[r2SCAN meta-GGA] octalithium plumbate (Li8PbO6) (R-3): shortest Li–O bond length = 1.87 angstrom, shortest Pb–O bond length = 2.19 angstrom
[r2SCAN+U] AgCr3O8 (C2/m): shortest Cr–O bond length = 1.60 angstrom, shortest Ag–O bond length = 2.24 angstrom